Computed values

- monoclinic Sn2Si5Ge [Pm]: HSE06 calculated bandgap 0.6 eV
- AlGe [Cmc21]: HSE06 calculated bandgap 0.0 eV
- Mg4GeSe5 [I4/m]: TASK calculated bandgap 1.5 eV
- CaLaAgS3 [P21/m]: HSE06 calculated bandgap 2.1 eV